Simulation summary

Calculations on a neutral O interstitial in Sc2InAlO6 (R3) (40-atom cell, from the pure elements) with DFT-PBEsol yield an E_form of 1.50 eV.
With DFT-PBEsol, we obtain for neutral Te_W in a sheet of WTe2 (36-atom supercell, W-rich conditions) an E_form of 3.49 eV.
Calculations on a neutral Li interstitial in rock-salt YSb (Fm-3m) (32-atom cell, Y-rich) with DFT-PBEsol yield an E_form of 0.05 eV.
Calculations on a neutral C vacancy (site 8 of 8) in TiSiC2 (P3m1) (48-atom cell, from the pure elements) with DFT (LDA) (remark: doubtful: it includes the strain energy of another functional's geometry) yield an E_form of 1.36 eV.
Calculations on neutral V_S in ordered CdS0.25Se0.75 (No. 156) (32-atom host supercell, chemical potentials taken from the elemental phases) with DFT-PBEsol yield an E_form of 2.69 eV.
Calculations on neutral V_Pt in pyrite-type PtP2 (24-atom supercell, Pt-rich conditions) with DFT-PBEsol yield an E_form of 6.25 eV.
Calculations on neutral V_Zn in defect chalcopyrite In2ZnSe4 (35-atom supercell at -1% equibiaxial strain parallel to (001), pure elements as reservoirs) with DFT-r2SCAN (remark: doubtful: it includes the strain energy of another functional's geometry) yield an E_form of 3.78 eV.
Calculations on neutral V_Ba in CuBa2O2Br (No. 166) (24-atom host supercell, chemical potentials taken from the elemental phases) with WC (remark: doubtful: it includes the strain energy of another functional's geometry) yield an E_form of 7.03 eV.